First-principles data

LAK on r²SCAN geometries gives an O atom (bonded to 1 In, 1 Ga and 1 Zn; 3.51 Å from the defect) at an O vacancy (charge 0; the missing O was bonded to 4 In; nearest metals In at 1.8 Å, In at 2.2 Å, In at 2.3 Å, In at 2.5 Å and In at 3.7 Å) in amorphous 5:1:3 indium-gallium-zinc oxide (remark: such values missed their lab check; a learned potential made the glass) a ¹⁷O NMR quadrupolar coupling parameter C_Q of 4.81 MHz.
r²SCAN with semicore states predicts that an O atom (bonded to 1 In, 1 Ga and 2 Zn at 1.85 to 2.18 Å) in InGaZnO₄ (amorphous, low density, 5.53 g/cm³) (defect-free quenched configuration #8) (remark: such values missed their lab check; a learned potential made the glass) has a ¹⁷O NMR quadrupolar coupling parameter C_Q of 2.17 MHz.